optB86b-vdW predicts that As substituting for O (site 7 of 8) in AgNb3O8 (Cm) (1 in 24) (remark: doubtful) has a net spin magnetization integrated over the cell of 0.003 μB and a largest on-site spin moment of 0.001 μB.
PBEsol gives titanium substituting for chromium (Ti_{Cr}) in CrGaAl2 (I4/mmm) (1 in 8) (remark: doubtful) a net spin magnetization integrated over the cell of 1.483 μB.